Simulation summary

Within r²SCAN+U, CaMnP4O12 (space group C2/c) (at 300 K) is found to have a median MFP of heat-carrying phonons of 3.0 nm and a τ_median of heat-conducting phonons of 1.9 ps.
Within r²SCAN+rVV10, AuSiF6 (space group P-1) (at 300 K) is found to have a median MFP of heat-carrying phonons of 14 nm and a τ_median of heat-conducting phonons of 6.4 ps.